First-principles data

- Mg-doped Mo(100) (one substitutional Mg in the topmost layer): r2SCAN+rVV10 on rescaled rev-vdW-DF2 geometries (remark: the same calculation in rev-vdW-DF2 missed its lab check on pure metals; reference state: run without spin, though it may be magnetic) segregation energy (from the like site 4.6 Å deep, negative if this site is favored) -2.72 eV
- the aqueous cleavage of the Si-N bond of Si(CH3)(NH2)2-NHSiH3 (a cluster model of SiCN) by HF, 3 further explicit waters, etchant at 1 mol/L, associative path: ωB97M-V/SMD//B3LYP-D4 (remark: this method missed its lab check) electronic energy of the reactant complex relative to the separated reactants -63.8 kJ/mol, electronic energy of the first transition state relative to the separated reactants (Si-O forms) -41.4 kJ/mol, electronic energy of the first intermediate relative to the separated reactants (adduct) -64.2 kJ/mol, electronic energy of the second transition state relative to the separated reactants (2 H transfers) -42.1 kJ/mol, electronic energy of the second intermediate relative to the separated reactants (adduct) -69.3 kJ/mol, electronic energy of the third transition state relative to the separated reactants (2 H transfers) -56.9 kJ/mol